Computed values

Hf2ZrCN2 (No. 164), (10-10) surface plane, film 11.3 angstroms in thickness by PBE → surface energy 2.7 J/m²
In2TeS (No. 31) by PBEsol (remark: doubtful: it includes the strain energy of another functional's geometry) → energy of formation -0.3 eV per atom
matlockite (PbFCl) (P4/nmm), Se substituting for Cl, 1 in 8 by r2SCAN → lattice constant a 4.121 Å, lattice constant c 7.282 Å, mean distance from the doped site to its 13 nearest neighbours 3.332 Å, change in volume per atom 1.182 %
MgZnO2 (No. 65), neutral Zn monovacancy (V_Zn), 32 atoms per supercell, pure elements as reference by PBE (remark: doubtful: it includes the strain energy of another functional's geometry) → defect formation energy 6.2 eV
InScO3 (No. 161) by revPBE (remark: doubtful: it includes the strain energy of another functional's geometry) → energy of formation -2.4 eV per atom
Ag6InSn (No. 123), neutral Ag monovacancy (V_Ag) (next to 8 Ag, 2 In and 2 Sn), supercell of 32 atoms by PBE (remark: doubtful) → density of states within about 0.4 eV of the Fermi level 0.287 states/eV per atom
SnSiC2 (R3m), (11-20) surface, 5.0 Å film by PBEsol → electron affinity 4.7 eV
α-quartz GeO2 (P3121) by HSE06@PBE → computed band gap 5.5 eV [experiment: band gap = 6.6 eV (hexagonal, quartz type)]